First-principles data

| Crystal | Space group | Theory | Result |
|---|---|---|---|
| CdGe(PO4)2 | C2/m | DFT-r2SCAN | field gradient Vzz (Cd) -14.3 ×10²¹ V/m²; field gradient's asymmetry (Cd) 0.70; field gradient Vzz (Ge) -5.20 ×10²¹ V/m²; field gradient's asymmetry (Ge) 0.36; quadrupole coupling size (Ge) 24.7 MHz; highest NQR line (Ge) 4.07 MHz |
| LiBBr4 | P-42c | r²SCAN+rVV10 | field gradient Vzz (Li) 0.014 ×10²¹ V/m²; field gradient's asymmetry (Li) 0.00; quadrupole coupling size (Li) 0.013 MHz; highest NQR line (Li) 0.007 MHz; field gradient Vzz (B) 0.018 ×10²¹ V/m²; field gradient's asymmetry (B) 0.52 |
| Li2Ca2P6O18·8H2O | #2 | DFT-r2SCAN | field gradient Vzz (Ca) -1.14 ×10²¹ V/m²; field gradient's asymmetry (Ca) 0.84; quadrupole coupling size (Ca) 1.13 MHz; highest NQR line (Ca) 0.223 MHz |
| Pt2Fe | #63 | DFT-r2SCAN | field gradient Vzz (Fe) -1.90 ×10²¹ V/m²; field gradient's asymmetry (Fe) 0.59 |